DFT results

Q: What does LDA give for a (111) slab of L12 TiZn3 (space group Pm-3m) (4.5 Å film) (remark: doubtful)?
A: The density of states within about 0.2 eV of the Fermi energy is 0.672 states/eV per atom.

Task: estimate the AM05 result for InGaAsSb (space group P3m1).
Answer: density of states within about 0.2 eV of the Fermi energy 0.099 states/eV per atom

Task: estimate the PBEsol result for a (11-20) slab of Si2CGe (space group P3m1) (5.1 Å film).
Answer: density of states within about 0.2 eV of the Fermi energy 0.374 states/eV per atom

Q: What does vdW-DF2 give for the (10-10) surface of MnSb (space group P63/mmc) (13.8 Å film)?
A: The density of states within about 0.2 eV of the Fermi energy is 0.644 states/eV per atom, the spin polarisation near the Fermi level is -3.74 % and the maximum site-projected spin moment is 3.434 μ_B.

Q: What does PBEsol give for the (11-20) surface of MoP (space group P-6m2) (6.4 Å film)?
A: The density of states within about 0.2 eV of the Fermi energy is 0.736 states/eV per atom.

Q: What does PBEsol give for a (001) slab of Ni (nickel) (space group Fm-3m) (5.2 Å film)?
A: The density of states within about 0.2 eV of the Fermi energy is 1.625 states/eV per atom, the spin polarisation near the Fermi level is -79.32 % and the maximum site-projected spin moment is 0.797 μ_B.

Q: What does r2SCAN give for a (110) slab of face-centered cubic iridium (8.1 Å film)?
A: The density of states within about 0.2 eV of the Fermi energy is 1.154 states/eV per atom.

Q: What does PBEsol give for a (001) slab of Mg3Ru2 (space group P4132) (7.0 Å film)?
A: The density of states within about 0.2 eV of the Fermi energy is 0.530 states/eV per atom.

Task: estimate the PBE+D3 result for a (001) slab of LaB12 (lanthanum dodecaboride) (space group Fm-3m) (7.6 Å film).
Answer: density of states within about 0.2 eV of the Fermi energy 0.421 states/eV per atom

Task: estimate the rSCAN result for a (11-20) slab of WAlN2 (space group P3m1) (4.5 Å film).
Answer: density of states within about 0.2 eV of the Fermi energy 0.221 states/eV per atom

Q: What does PBE give for a (101) slab of L10 TiGa (9.1 Å film)?
A: The density of states within about 0.2 eV of the Fermi energy is 1.064 states/eV per atom.

Q: What does PBEsol give for NbO (space group Pm-3m)?
A: The density of states within about 0.2 eV of the Fermi energy is 0.373 states/eV per atom.

Task: estimate the r²SCAN+rVV10 result for alpha-Sr2VO4 (space group I4/mmm).
Answer: density of states within about 0.2 eV of the Fermi energy 0.280 states/eV per atom, spin polarisation near the Fermi level 96.79 % and maximum site-projected spin moment 0.792 μ_B

Task: estimate the vdW-DF result for HfTaSSe3 (space group Cm).
Answer: density of states within about 0.2 eV of the Fermi energy 0.351 states/eV per atom

Q: What does r²SCAN+D3(BJ) give for a (110) slab of AuAlGa (space group F-43m) (6.4 Å film)?
A: The density of states within about 0.2 eV of the Fermi energy is 0.362 states/eV per atom.

Task: estimate the PBE result for a (001) slab of Ta3Ge4Si2 (space group C222) (20.0 Å film).
Answer: density of states within about 0.2 eV of the Fermi energy 0.553 states/eV per atom